{"formula": "C3Sr2", "sg": "Fdd2", "case": "p-type carriers", "xc": "HSE06 + spin-orbit coupling", "Seebeck coefficient at 300 K and a carrier concentration of 1e+18 cm⁻³ [μV K⁻¹]": 560, "Seebeck coefficient at 300 K and a carrier concentration of 1e+19 cm⁻³ [μV K⁻¹]": 364, "Seebeck coefficient at 300 K and a carrier concentration of 1e+20 cm⁻³ [μV K⁻¹]": 183, "Seebeck coefficient at 300 K and a carrier concentration of 1e+21 cm⁻³ [μV K⁻¹]": 59}
{"formula": "BiKMg", "sg": "P4/nmm", "case": "n-type carriers", "xc": "HSE06 + spin-orbit coupling", "Seebeck coefficient at 300 K and a carrier concentration of 1e+18 cm⁻³ [μV K⁻¹]": -166, "Seebeck coefficient at 300 K and a carrier concentration of 1e+19 cm⁻³ [μV K⁻¹]": -53}
{"formula": "FRhSe", "sg": "P3m1", "case": "n-type carriers", "xc": "HSE06 + spin-orbit coupling", "Seebeck coefficient at 300 K and a carrier concentration of 1e+18 cm⁻³ [μV K⁻¹]": -476, "Seebeck coefficient at 300 K and a carrier concentration of 1e+19 cm⁻³ [μV K⁻¹]": -283, "Seebeck coefficient at 300 K and a carrier concentration of 1e+20 cm⁻³ [μV K⁻¹]": -124, "Seebeck coefficient at 300 K and a carrier concentration of 1e+21 cm⁻³ [μV K⁻¹]": -47}
{"formula": "AgScSe2", "sg": "P-3m1", "case": "p-type carriers", "xc": "r2SCAN + spin-orbit coupling", "remark": "The undoped crystal's own electrons and holes change the coefficient by 10 μV/K or more up to 10¹⁸ per cm³ at 900 K, and the second set's often at heavier doping and lower temperature too. Those values hang on the gap, and on giving electrons and holes the same relaxation time. r2SCAN usually makes a gap too narrow. HSE06 gives these bands a gap of 1.38 eV", "Seebeck coefficient at 300 K and a carrier concentration of 1e+18 cm⁻³ [μV K⁻¹]": 351, "Seebeck coefficient at 300 K and a carrier concentration of 1e+19 cm⁻³ [μV K⁻¹]": 169, "Seebeck coefficient at 300 K and a carrier concentration of 1e+20 cm⁻³ [μV K⁻¹]": 71, "Seebeck coefficient at 300 K and a carrier concentration of 1e+21 cm⁻³ [μV K⁻¹]": 74}
{"formula": "greenockite (CdS)", "case": "p-type carriers", "xc": "r2SCAN + spin-orbit coupling", "Seebeck coefficient at 300 K and a carrier concentration of 1e+18 cm⁻³ [μV K⁻¹]": 583, "Seebeck coefficient at 300 K and a carrier concentration of 1e+19 cm⁻³ [μV K⁻¹]": 386, "Seebeck coefficient at 300 K and a carrier concentration of 1e+20 cm⁻³ [μV K⁻¹]": 204, "Seebeck coefficient at 300 K and a carrier concentration of 1e+21 cm⁻³ [μV K⁻¹]": 69}
{"formula": "HgO2Zn", "sg": "R-3m", "case": "p-type carriers", "xc": "HSE06 + spin-orbit coupling", "Seebeck coefficient at 300 K and a carrier concentration of 1e+18 cm⁻³ [μV K⁻¹]": 724, "Seebeck coefficient at 300 K and a carrier concentration of 1e+19 cm⁻³ [μV K⁻¹]": 526, "Seebeck coefficient at 300 K and a carrier concentration of 1e+20 cm⁻³ [μV K⁻¹]": 330, "Seebeck coefficient at 300 K and a carrier concentration of 1e+21 cm⁻³ [μV K⁻¹]": 151}
{"formula": "F2O2W", "sg": "Pmc2_1", "case": "n-type carriers", "xc": "r2SCAN + spin-orbit coupling", "Seebeck coefficient at 300 K and a carrier concentration of 1e+18 cm⁻³ [μV K⁻¹]": -553, "Seebeck coefficient at 300 K and a carrier concentration of 1e+19 cm⁻³ [μV K⁻¹]": -355, "Seebeck coefficient at 300 K and a carrier concentration of 1e+20 cm⁻³ [μV K⁻¹]": -159, "Seebeck coefficient at 300 K and a carrier concentration of 1e+21 cm⁻³ [μV K⁻¹]": -25}
{"formula": "AsS3Sc", "sg": "Pnma", "case": "p-type carriers", "xc": "HSE06 + spin-orbit coupling", "Seebeck coefficient at 300 K and a carrier concentration of 1e+18 cm⁻³ [μV K⁻¹]": 588, "Seebeck coefficient at 300 K and a carrier concentration of 1e+19 cm⁻³ [μV K⁻¹]": 391, "Seebeck coefficient at 300 K and a carrier concentration of 1e+20 cm⁻³ [μV K⁻¹]": 205, "Seebeck coefficient at 300 K and a carrier concentration of 1e+21 cm⁻³ [μV K⁻¹]": 43}
{"formula": "Ba2Se4Ti", "sg": "P2_1/m", "case": "p-type carriers", "xc": "r2SCAN + spin-orbit coupling", "Seebeck coefficient at 300 K and a carrier concentration of 1e+18 cm⁻³ [μV K⁻¹]": 629, "Seebeck coefficient at 300 K and a carrier concentration of 1e+19 cm⁻³ [μV K⁻¹]": 431, "Seebeck coefficient at 300 K and a carrier concentration of 1e+20 cm⁻³ [μV K⁻¹]": 238, "Seebeck coefficient at 300 K and a carrier concentration of 1e+21 cm⁻³ [μV K⁻¹]": 67}
{"formula": "Mg2Sb2Yb", "sg": "P-3m1", "case": "p-type carriers", "xc": "r2SCAN + spin-orbit coupling", "remark": "The undoped crystal's own electrons and holes change the coefficient by 10 μV/K or more up to 10²¹ per cm³ at 300 K, up to 10²¹ at 600 K and up to 10²¹ at 900 K, and the second set's often at heavier doping and lower temperature too. Those values, of which some even have their sign reversed, hang on the overlap, and on giving electrons and holes the same relaxation time. r2SCAN can close a real gap. HSE06 gives these bands a gap of 0.65 eV; The holes are so heavy that they may hop rather than move in bands, which the calculation assumes", "Seebeck coefficient at 300 K and a carrier concentration of 1e+18 cm⁻³ [μV K⁻¹]": -62, "Seebeck coefficient at 300 K and a carrier concentration of 1e+19 cm⁻³ [μV K⁻¹]": -62, "Seebeck coefficient at 300 K and a carrier concentration of 1e+20 cm⁻³ [μV K⁻¹]": -64, "Seebeck coefficient at 300 K and a carrier concentration of 1e+21 cm⁻³ [μV K⁻¹]": -74}
{"formula": "Cu2SSe3SnZn", "sg": "Cm", "case": "n-type carriers", "xc": "r2SCAN + spin-orbit coupling", "remark": "The undoped crystal's own electrons and holes change the coefficient by 10 μV/K or more up to 10¹⁸ per cm³ at 300 K, up to 10¹⁹ at 600 K and up to 10¹⁹ at 900 K, and the second set's often at heavier doping and lower temperature too. Those values hang on the gap, and on giving electrons and holes the same relaxation time. r2SCAN usually makes a gap too narrow. HSE06 gives these bands a gap of 0.68 eV", "Seebeck coefficient at 300 K and a carrier concentration of 1e+18 cm⁻³ [μV K⁻¹]": -95, "Seebeck coefficient at 300 K and a carrier concentration of 1e+19 cm⁻³ [μV K⁻¹]": -63, "Seebeck coefficient at 300 K and a carrier concentration of 1e+20 cm⁻³ [μV K⁻¹]": -62}
{"formula": "BaNbO3", "sg": "P6_3/mmc", "case": "p-type carriers", "xc": "HSE06 + spin-orbit coupling", "Seebeck coefficient at 300 K and a carrier concentration of 1e+18 cm⁻³ [μV K⁻¹]": 552, "Seebeck coefficient at 300 K and a carrier concentration of 1e+19 cm⁻³ [μV K⁻¹]": 354, "Seebeck coefficient at 300 K and a carrier concentration of 1e+20 cm⁻³ [μV K⁻¹]": 166, "Seebeck coefficient at 300 K and a carrier concentration of 1e+21 cm⁻³ [μV K⁻¹]": 43}